DFT results

r²SCAN+rVV10 run on Si(100)-(2×1), with one F on each dimer atom, etch step (*Si)2(*SiF)CF + HF(g) → (*Si)(*SiF)CHF + *SiF (HF breaking the C-Si back bond; C in place of the reacting Si atom), 1.18 nm² cell finished: ZPE(TS) − ZPE(adsorbed reactant) = -0.12 eV, ΔZPE (separated reactants → TS) = -0.05 eV, zero-point energy correction to the adsorption energy prior to reaction = 0.06 eV, ΔZPE of reaction, from isolated reactants to product = 0.14 eV
r2SCAN run on a-In–Ga–Zn–O with cation ratio In:Ga:Zn = 5:1:6, In atom (neighbours O at 2.07, 2.15, 2.19, 2.19, 2.20 and 2.48 Å; nearest metal Zn at 2.91 Å; 5.59 Å from the defect) at an O vacancy holding one H (charge 0; as H on metal; the missing O was bonded to 2 In and 2 Zn; nearest metals In at 2.0 Å, Zn at 2.0 Å, In at 2.2 Å, Zn at 2.7 Å and Ga at 3.6 Å) (remark: not checked against measurements; a learned potential made the glass; this method's Ga and In couplings were 30 to 70% too small in two measured radicals; the isotropic part lacks core polarization; this form is never the stable one in HSE06) finished: isotropic hyperfine constant A_iso of ¹¹⁵In = 47.1 MHz, A_min(¹¹⁵In) (hyperfine principal value of smallest magnitude) = 43.9 MHz, ¹¹⁵In HFCC (intermediate-magnitude principal component) = 44.3 MHz, A_max(¹¹⁵In) (hyperfine principal value of largest magnitude) = 52.9 MHz
ωB97M-V//r²SCAN+rVV10 with a CCSD(T) cluster correction run on hydroxylated α-cristobalite SiO2(101) with 4.9 single silanols per nm², reaction O-H* + Sb(OEt)3 → O-Sb(OEt)2* + EtOH (first ligand exchange), 1.63 nm² cell (remark: r2SCAN+rVV10 missed its lab check on barriers; a lower path may exist) finished: activation energy from the adsorbed state = 0.67 eV, E_TS − E(separated reactants) = -0.64 eV, backward barrier from the adsorbed products = 0.96 eV, overall energy barrier including desorption (largest rise from any state to a later one) = 0.82 eV
r²SCAN+rVV10 run on wurtzite AlN with Mg on 16.7% of the cation sites and Si on 16.7% of the cation sites, (0001) film at +1% biaxial strain, one quasi-random Al32Mg8Si8N48 cell, single domain finished: electronic (clamped-ion) part of the piezoelectric coefficient e33 = -0.37 C/m2, e33, ionic part = 2.01 C/m2, clamped-ion elastic modulus C33 = 447 GPa
r2SCAN run on N_O defect in a-In-Ga-O (In/Ga = 1/5), at an O site originally bonded to Ga at 1.85 Å, Ga at 1.90 Å, Ga at 1.91 Å, Fermi level at the conduction band minimum, against ½N2 and ½O2 (remark: a learned potential made the glass; not checked against measurements, and a related check on crystals missed; one site in one model) finished: formation energy of the defect in the +1 charge state = 5.59 eV, formation energy of the defect in the -1 charge state = 2.87 eV
r²SCAN on r²SCAN+rVV10 geometries run on gaseous triethoxoaluminium (Al(OEt)3), C atom (bonded to 3 H and C; one of 3 alike), isolated molecule finished: ground-state Bader charge of C = 0.01 e, Bader charge of C with the core hole (hole charge included) = -1.10 e
r2SCAN run on Cu in Fm-3m, Mn-C pair (Mn on Cu's site and interstitial C), 108-site supercell finished: pair separation r(Mn–C) for the most stable structure identified = 1.86 Å
r2SCAN run on NbSi2 in P6222, Si vacancy finished: defect relaxation volume (162-site supercell) = -1.0 Å^3
ωB97M-V without VV10//ωB97X-D3(BJ) run on gaseous Si(NEt2), name: (diethylamido)silicon (remark: not checked against measurements) finished: electronic contribution to the mean static polarizability = 14.6 Å^3
r²SCAN+rVV10 run on Gd-doped monoclinic HfO2 (P21/c) with Gd on 6.25% of cation sites and charge-compensating vacancies on 1.56% of O sites, clamped to the polar phase's (111) plane at -1% biaxial strain, in its own lowest orientation, one quasi-random Hf30Gd2O63 cell (remark: the monoclinic phase is strongly distorted) finished: mean Born dynamical charge of Gd = 3.97 e, mean Born dynamical charge of Hf = 5.15 e, mean Born dynamical charge of O = -2.58 e
r²SCAN-D4//ωB97X-D3(BJ) run on gas-phase DEA pathway from Fe(O2CH)2 to the fragment anion O2CH⁻ and its neutral counterpart Fe(O2CH) (remark: not checked against measurements; a ground state's spin is unsure) finished: thermodynamic threshold (T = 0 K) = 1.41 eV
ωB97X-D3(BJ) run on gaseous TiCl3(NC4H8), name: trichloro(pyrrolidino)titanium finished: shortest Ti–Cl bond length (central atom to ligand) = 2.188 Å, longest Ti–Cl distance from the central atom to a ligand = 2.206 Å, Ti–N interatomic distance = 1.805 Å, smallest angle subtended at titanium by two bonded chlorine atoms = 110 degrees, largest angle subtended at Ti by two Cl atoms = 115 degrees, angle between the Ti–Cl and Ti–N bonds = 106 degrees
PBEsol on r²SCAN geometries run on Mo in Im-3m, interstitial H at the coherent twin boundary on (112) (remark: not checked against measurements) finished: segregation energy for the most stable site in the planar fault, with negative values meaning binding = -0.580 eV
HISS run on H interstitial defect in a low-density amorphous InGaZnO4 network (4.75 g cm⁻³) (remark: a learned potential made the glass; not checked against measurements; in r2SCAN it would probably ionise first at some sites; a larger cell would probably lower r2SCAN's barrier at some sites) finished: standard deviation across sites of the minimum activation energy for a single hop of H from a metal to a hydroxyl, in the -1 charge state = 0.50 eV
HSE06 run on V_O–F complex near the a-HfO2/a-In2O3 interface, 0.0 Å into the amorphous HfO2 from interface 1 (remark: one site in one model; shallow levels aren't counted) finished: thermodynamically stable charge state for all Fermi levels in the gap of amorphous In2O3 = 1 e
r2SCAN run on a-In–Ga–Zn–O with cation ratio In:Ga:Zn = 1:3:6, In atom (neighbours O at 2.09, 2.19, 2.21, 2.26, 2.32 and 2.34 Å; nearest metal Zn at 3.00 Å; 5.55 Å from the defect) at an O vacancy (charge +1; the missing O was bonded to 1 In, 1 Ga and 1 Zn; nearest metals In at 2.1 Å, Ga at 2.2 Å, Zn at 2.4 Å, Zn at 3.2 Å and Ga at 3.2 Å) (remark: not checked against measurements; a learned potential made the glass; it may ionize in a larger cell; this method's Ga and In couplings were 30 to 70% too small in two measured radicals; the isotropic part lacks core polarization; this form is never the stable one in HSE06) finished: isotropic hyperfine constant A_iso of ¹¹⁵In = 221 MHz, A_min(¹¹⁵In) (hyperfine principal value of smallest magnitude) = 217 MHz, ¹¹⁵In HFCC (intermediate-magnitude principal component) = 217 MHz, A_max(¹¹⁵In) (hyperfine principal value of largest magnitude) = 228 MHz